compound	system	method	remark	IR intensity per cell summed over both in-plane directions [km/mol]
silicon (100)-(2×1) surface with one NH2 group and one hydrogen atom per dimer and the groups lined up on one side of the row	band of the antisymmetric N-H stretch of weakly hydrogen-bonded NH2 bonded to Si (one mode per cell) at the reacting site after the step N-H* + SiMe3(NMe2) → N-SiMe3* + HNMe2, cell covering 1.2 square nanometres	GGA-PBEsol	not checked against measurements; the product may have lower forms; rough, from few k-points	68
Q³ α-cristobalite SiO2(101) surface (4.9 SiOH nm⁻²)	band of the antisymmetric In-C stretch of CH3 bonded to In (one mode per cell) at the reacting site after the step O-H* + InMe3 → O-InMe2* + CH4, cell covering 1.6 square nanometres	GGA-PBEsol	not checked against measurements; the product may have lower forms; rough, from few k-points	30